the reaction Mo(C6H6)2(g) + 2/3 Si3H8(g) → MoSi2(s) + C6H6(g) + 3 C2H2(g) + 8/3 H2(g) by ωB97M-V with measured sublimation enthalpies and rev-vdW-DF2's formation energy of the solid (remark: this method missed its lab check) → reaction enthalpy at 298 K 2.42 eV
the reaction Co(CH2CHCH2)(CO)3(g) + 6 H2O(g) → Co(s) + 3 CO2(g) + 3 CO(g) + 17/2 H2(g) by ωB97M-V with measured sublimation enthalpies (remark: this method missed its lab check) → reaction enthalpy at 298 K 2.38 eV
reaction Ti(CH3)2Cp2(g) + 2 SiH4(g) → TiSi2(s) + 4 C2H2(g) + 4 CH4(g) by ωB97M-V with measured sublimation enthalpies and rev-vdW-DF2's formation energy of the solid (remark: this method missed its lab check) → reaction enthalpy at 298 K 3.55 eV
the reaction WOCl4(g) + 2 Zn(C2H5)2(g) → W(s) + 2 ZnCl2(g) + 3/2 C2H4(g) + 2 C2H6(g) + CO(g) + H2(g) by CCSD(T) with measured sublimation enthalpies → reaction enthalpy at 298 K -1.33 eV
reaction Ni(tmeda)Cl2(g) + 1/2 Si2H6(g) → Ni(s) + tmeda(g) + SiCl2(g) + 3/2 H2(g), tmeda: tetramethylethylenediamine by CCSD(T) with measured sublimation enthalpies → reaction enthalpy at 298 K 1.38 eV
reaction 1/8 [Al(N(CH3)2)3]2(g) + Cu(P(CH3)3)Cp(g) + 1/4 H2(g) → Cu(s) + 1/4 Al(N(CH3)2)2Cp(g) + 3/4 CpH(g) + P(CH3)3(g) + 1/4 CH3NCH2(g) by ωB97M(2) with measured sublimation enthalpies (remark: the same calculation in ωB97M-V missed its lab check) → reaction enthalpy at 298 K 0.85 eV
the reaction 5 TiCpCl3(g) + 31/4 Si3H8(g) → Ti5Si3(s) + 5 cyclo[CH(SiH3)CHCHCHCH](g) + 15/2 SiCl2(g) + 8 H2(g) + 31/4 SiH4(g) by CCSD(T) with measured sublimation enthalpies and rev-vdW-DF2's formation energy of the solid → reaction enthalpy at 298 K 13.63 eV
reaction Pt(acac)2(g) + 16 N2O(g) → Pt(s) + 10 CO2(g) + 7 H2(g) + 16 N2(g), acac: acetylacetonate by ωB97M(2) with measured sublimation enthalpies (remark: the same calculation in ωB97M-V missed its lab check) → reaction enthalpy at 298 K -47.87 eV
reaction Ru(C2H5)Cp(CO)2(g) + 71/8 O2(g) → Ru(s) + 9 CO2(g) + 13/4 H2(g) + 7/4 H2O(g) by ωB97M-V with measured sublimation enthalpies (remark: this method missed its lab check) → reaction enthalpy at 298 K -38.32 eV
reaction Cu(P(CH3)3)(acac)(g) + 3/2 [AlI3]2(g) + 7/2 H2(g) → CuAl2(s) + Al(acac)I2(g) + P(CH3)3(g) + 7 HI(g), acac: acetylacetonate by CCSD(T) with measured sublimation enthalpies and rev-vdW-DF2's formation energy of the solid → reaction enthalpy at 298 K 5.45 eV
reaction Rh(C2H4)2(acac)(g) + 43/6 O3(g) → Rh(s) + 7 CO2(g) + 2 CO(g) + 15/2 H2O(g), acac: acetylacetonate by ωB97M(2) with measured sublimation enthalpies (remark: the same calculation in ωB97M-V missed its lab check) → reaction enthalpy at 298 K -59.23 eV
the reaction Ti(N(CH3)2)3Cp(g) + 1/2 Si2H6(g) → TiSi(s) + 3 CH3NCH2(g) + 5/2 C2H4(g) + 1/2 H2(g) by ωB97M-V with measured sublimation enthalpies and rev-vdW-DF2's formation energy of the solid (remark: this method missed its lab check) → reaction enthalpy at 298 K 2.95 eV
reaction Ti(N(CH3)2)4(g) + 9/4 [AlH(CH3)2]2(g) → Al3Ti(s) + 3/2 Al(CH3)3(g) + 4 CH3NCH2(g) + 2 H2(g) + 9/2 CH4(g) by ωB97M-V with measured sublimation enthalpies and rev-vdW-DF2's formation energy of the solid (remark: this method missed its lab check) → reaction enthalpy at 298 K 2.70 eV
the reaction Co(iPr-amd)2(g) + 4 SiH2I2(g) → CoSi2(s) + 2 SiI4(g) + 4 CH3CCH(g) + 2 CH3CN(g) + 10 H2(g) + N2(g), iPr-amd: N,N'-diisopropylacetamidinate by ωB97M(2) with measured sublimation enthalpies and rev-vdW-DF2's formation energy of the solid (remark: the same calculation in ωB97M-V missed its lab check) → reaction enthalpy at 298 K 9.27 eV
the reaction Ni(iPr-dad)2(g) + 2 SiH2Cl2(g) → NiSi2(s) + 2 iPr-dad(g) + 4 HCl(g), iPr-dad: 1,4-diisopropyl-1,4-diazabutadiene by ωB97M-V with measured sublimation enthalpies and rev-vdW-DF2's formation energy of the solid (remark: this method missed its lab check) → reaction enthalpy at 298 K 1.98 eV
the reaction MoOCl4(g) + 4/3 Al(CH3)3(g) → Mo(s) + 4/3 AlCl3(g) + CO(g) + 3/2 H2(g) + 3 CH3(g) by ωB97M(2) with measured sublimation enthalpies (remark: the same calculation in ωB97M-V missed its lab check) → reaction enthalpy at 298 K 2.33 eV